Computed values

Calculations on neutral antisite palladium on the scandium sublattice (Pd<sub>Sc</sub>) in NiPd<sub>2</sub>Sc [P4/mmm, no. 123] (32-atom supercell) with LDA (remark: doubtful) yield a total magnetization of the cell of 1.451 Bohr magnetons.